ωB97M-V//r2SCAN+rVV10 run on ScF3(100) at its fivefold site, reaction Sc* + 3 F* + Ga(NMe2)3(g) → Sc vacancy + ScF2(NMe2)(g) + GaF(NMe2)2(g) at a top Sc atom (originally bonded to 5 F), 1.62 nm² cell (remark: r2SCAN+rVV10 missed its lab check on which materials etch; the vacancy's form may be peculiar to r2SCAN+rVV10) finished: overall reaction energy per atom removed = 6.00 eV
r2SCAN + T-matrix and Boltzmann transport run on beta-Ga₂O₃, point defect F_O, threefold-coordinated O site with two octahedral Ga neighbors, +1 charge state, free-carrier scattering neglected, defect concentration 1 × 10²⁰ cm⁻³ (remark: this method missed its lab check on dopants that give free carriers; the defect's scattering is probably a little low) finished: average phonon-defect scattering rate at 1.5 THz due to force-constant changes only = 0.47 ns⁻¹, average phonon-defect scattering rate at 2 THz due to force-constant changes only = 2.0 ns⁻¹, average phonon-defect scattering rate at 3 THz due to force-constant changes only = 14 ns⁻¹, average phonon-defect scattering rate at 4 THz due to force-constant changes only = 29 ns⁻¹, average phonon-defect scattering rate at 6 THz due to force-constant changes only = 40 ns⁻¹
r2SCAN+rVV10//rev-vdW-DF2 run on NiAl(110) slab with Al/Ni termination and a NO adsorbate layer, 0.94 nm² surface supercell (remark: not checked against measurements) finished: average E_ads at 1.1 adsorbates/nm², negative for exothermic adsorption = -2.14 eV, average E_ads at 2.1 adsorbates/nm², negative for exothermic adsorption = -2.05 eV, average E_ads at 4.3 adsorbates/nm², negative for exothermic adsorption = -1.96 eV, average E_ads at 5.3 adsorbates/nm², negative for exothermic adsorption = -1.86 eV, average E_ads at 13.8 adsorbates/nm², negative for exothermic adsorption = -1.42 eV, average E_ads at 14.9 adsorbates/nm², negative for exothermic adsorption = -1.33 eV
r2SCAN run on amorphous GaZnO_x (Ga/Zn = 1/1), Zn atom (bonded to 3 O; to 4 O without the defect; 2.84 Å from the defect) at interstitial H (charge -1; as a hydroxyl; nearest metals Ga at 2.5 Å, Ga at 2.5 Å, Zn at 2.5 Å, Zn at 2.6 Å and Zn at 2.8 Å) (remark: not checked against measurements; a learned potential made the glass; metals trap two of the electrons, and in HSE06 such forms are almost never as stable as charge +1; without the cell's charged background, about 0.2 eV higher per unit of positive charge; with the core hole its sign may differ) finished: Zn 1s XPS binding energy shift (initial-state approximation) referenced to the mean of all Zn sites in the defect-free film = 0.67 eV, initial-state Zn 1s core-level shift (CLS) from the same atom's binding energy in the pristine structure = 0.37 eV